Computed values

Formula; Space group; System; Theory; Electron effective mass [electron masses]
orthorhombic GeF₂; No. 62; -; PBE+D3(BJ); 1.02
monoclinic Sn₃GeO₄; No. 4; (010) plane strained biaxially by -2%; DFT-r2SCAN; 0.34